{"formula": "K₃Pr₂TbSe₆", "sg": "C2/m", "xc": "r²SCAN+rVV10", "ΔEf [eV/atom]": -2.0}
{"formula": "Ag3ReBr8", "sg": "C222", "xc": "r²SCAN+rVV10", "N(EF) including spin-orbit coupling [per eV per atom]": 0.41}
{"formula": "K₄P₂O₆·4H₂O", "sg": "Cc", "xc": "r²SCAN + spin-orbit coupling", "spin splitting ΔEVB [meV]": 0.00, "spin splitting ΔCB [meV]": 0.00}
{"formula": "Nb₅Ge₂As", "sg": "I4/mcm", "xc": "r2SCAN", "G [GPa]": 106, "elastic modulus [GPa]": 268, "Poisson's ratio": 0.27, "crystallographic density Dx [g/cm3]": 8.50, "bulk modulus (K) [GPa]": 194, "universal elastic anisotropy index": 0.06}